Calculated properties

HSE06 predicts that the Ni-Au-In compound NiAuIn [Imma, no. 74] (+2% [010] uniaxial strain) (remark: without LO-TO splitting) has a highest-frequency Γ mode without LO–TO splitting of 240 cm-1.
r2SCAN predicts that Cu2VTe2S2 [Cmm2, no. 35] (remark: doubtful: it includes the strain energy of another functional's geometry) has an energy relative to the composition-weighted average of Cu2VS4 and Cu2VTe4 in their P-42m forms of -22.78 meV atom⁻¹.
AK13 predicts that FrBrCl [C2/m, no. 12] (under 1 GPa pressure) has a mean electronic dielectric constant ε_∞ of 3.023 and a directionally averaged long-wavelength refractive index of 1.739.
HSE06 gives the Mn-Co-Pt compound MnCo5Pt2 [I4/mmm, no. 139] a volume of 13.3 Å³ per atom.
r2SCAN predicts that the Ti-Nb-Mo-Ir compound TiNbMoIr [F-43m, no. 216] has an average DOS within approximately ±0.2 eV of the Fermi level of 0.330 states/eV per atom and a mean Fermi velocity ⟨v_F⟩ of 4.340 10⁵ m/s.
r2SCAN predicts that potassium lithium thorium oxide (K2Li2ThO4) [C2/m, no. 12] has a wavenumber of the lowest-lying optical phonon at the Brillouin zone centre (negative if imaginary) of 86.40 cm-1, a mean electronic dielectric constant ε_∞ of 3.018 and a directionally averaged long-wavelength refractive index of 1.737.
HSE06 gives copper yttrium gallium sulfide (Cu2YGaS4) [I-4, no. 82] (remark: doubtful) a hole eff. mass (directional harmonic avg.) of 1.771 m0.
optB88-vdW predicts that SnPb3STe3 [Pmm2, no. 25] (remark: doubtful) has a conduction-band effective mass of 0.79 m0.
LDA gives MgCd3SeS3 [Amm2, no. 38] an aggregate shear-wave velocity V_S of 1.959 km/s and a Θ_D (elastic) of 227.5 K.
r2SCAN predicts that the Nb-Ru-Mo compound NbRu2Mo3 [Amm2, no. 38] has an average DOS within approximately ±0.2 eV of the Fermi level of 0.768 states/eV per atom, a Drude ħω_p (rms average over x, y and z) of 4.580 eV and a direction-averaged ρλ of 10.09 10⁻¹⁶ Ω m².
LDA gives Cu2TlAlS3Se [P1, no. 1] (remark: doubtful: the gap is so narrow that the bands may be crossed or inverted) a calculated lowest direct band-gap energy E_dir of 0.135 eV.
PET-OMat-S+D3(BJ) (machine-learned potential) predicts that CaTe [P63/mmc] (at 1.5 GPa, started as wurtzite) has an enthalpy difference with respect to the NiAs-type structure of 215.3 meV atom⁻¹.